First-principles data

silicon, H_Si center, +1 charge state, H relaxes to an interstitial-like position next to the vacated site by DFT-PBEsol (remark: from a small supercell, whose images affect the defect strongly; rough, as an atom is too loosely held to be harmonic; sensitive to a small gap between the defect's levels) → stretching force constant between H and Si (the nearest Si among the neighbors of H and of its starting site) 14.1 eV/Å², stretching force constant between H and Si (the 2nd to 4th nearest Si among the neighbors of H and of its starting site) 0.0 eV/Å², stretching force constant between H and Si (the 5th to 7th nearest Si among the neighbors of H and of its starting site) 0.4 eV/Å²